HfZn₂Sb (No. 119) | MACE-MPA-0 (machine-learned potential) | formation enthalpy -0.22 eV per atom
TaNi (No. 129) | DFT-LDA | min. optical phonon freq. at Γ (imag. as negative) 140.0 cm⁻¹